Computed values

[DFT-r2SCAN] Cu_Al at the RuAl(110)//Ti(0001) CSL interface, one solute atom per 1.26 nm², matched at 10:18 surface cells, rotated by 5.3°, Ti strained by -2.2% and -4.2% (remark: not checked against measurements; an idealized interface, with no sites tried inside the Ti; a lower structure may exist; a lower, rearranged form isn't counted): segregation energy from a substitutional site in bulk RuAl (negative if bound) (most stable site) = -0.60 eV
[DFT-r2SCAN] Al-substituting Mn at the [001] symmetric tilt Σ5 (210) grain boundary in CsCl-type RuAl, substituting on the most open Al site, one solute atom per 1.19 nm² (remark: not checked against measurements): segregation energy from a substitutional site in bulk RuAl (negative if bound) = -0.06 eV